Simulation summary

Within PBE, TiSi2-type TiGe<sub>2</sub>(100) surface (slab thickness = 5.0 Å) is found to have an electron work function of 3.94 eV.
Within PBE+D4, BaCa<sub>2</sub>NBi (P4/mmm) is found to have an E<sub>form</sub> of -0.87 eV per atom.